DFT results

Calculations on N occupying the oxygen site in a-InGaZnO4 (at an O site originally bonded to Ga at 1.88 Å, Ga at 1.96 Å, Zn at 2.08 Å, In at 2.28 Å) with DFT-r2SCAN (remark: a learned potential made the glass; not checked against measurements, and a related check on crystals missed; the RPA puts such levels lower in energy; one site in one model) yield an E_CBM - E(+1/-1) of 0.57 eV.